Simulation summary

| Crystal | Space group | System | Method | Remark | Result |
|---|---|---|---|---|---|
| (110)-oriented cubic NbW2Mo surface | Fm-3m | 11.2 Å film | WC | - | D(E) averaged from about 0.2 eV below to about 0.2 eV above EF 0.711 states/eV per atom |
| (110)-oriented tetragonal Hf5MnRh4 surface | P4/mmm | 9.0 Å film | r²SCAN | doubtful | D(E) averaged from about 0.2 eV below to about 0.2 eV above EF 0.529 states/eV per atom |
| Be6NiZn | R-3m | - | HSE | - | D(E) averaged from about 0.2 eV below to about 0.2 eV above EF 0.156 states/eV per atom |
| W2Al | - | thin (11-20)-oriented layer, about 13 Å thick ({110} on the underlying cubic axes), with Cu for the outermost Al | GGA-PBEsol | - | D(E) averaged from about 0.2 eV below to about 0.2 eV above EF 0.719 states/eV per atom |
| (10-10)-oriented rhombohedral SrAu6Si surface | R-3m | 9.7 Å film | vdW-DF | doubtful | D(E) averaged from about 0.2 eV below to about 0.2 eV above EF 0.345 states/eV per atom |
| monoclinic Ca2Cu2Ga | C2/c | - | r2SCAN+D4 | - | D(E) averaged from about 0.2 eV below to about 0.2 eV above EF 0.542 states/eV per atom |
| (110)-oriented Heusler CeCu2In surface | - | 9.4 Å film | GGA-PBEsol | doubtful | D(E) averaged from about 0.2 eV below to about 0.2 eV above EF 2.000 states/eV per atom |
| Ta3Al | Cmcm | (001) surface, 7.0 Å film | GGA-PBEsol | - | D(E) averaged from about 0.2 eV below to about 0.2 eV above EF 1.001 states/eV per atom |
| (100)-oriented tetragonal ordered ZrIn0.5Al0.5 surface | I-4m2 | 10.4 Å film | BLYP | - | D(E) averaged from about 0.2 eV below to about 0.2 eV above EF 0.853 states/eV per atom |
| (010)-oriented orthorhombic Ni3AsS surface | Pmc2_1 | 12.9 Å film | MS-PBEl | - | D(E) averaged from about 0.2 eV below to about 0.2 eV above EF 0.738 states/eV per atom |
| (10-10)-oriented hexagonal BaIrGa2 surface | P6_3/mmc | 3.7 Å film | HSE | - | D(E) averaged from about 0.2 eV below to about 0.2 eV above EF 0.503 states/eV per atom |
| (110)-oriented cubic CrMnRuSb surface | F-43m | 6.5 Å film | r²SCAN | - | D(E) averaged from about 0.2 eV below to about 0.2 eV above EF 0.570 states/eV per atom; spin polarization near EF 60.80 %; largest local magnetic moment (spin contribution) 4.096 μB |